NaBaSF (P4/nmm) | r2SCAN | static relative permittivity 10.8